Calculated properties

## La3Pt2NiZnSn2 (Amm2)
DFT (PBEsol) results
E<sub>form</sub>: -0.88 eV per atom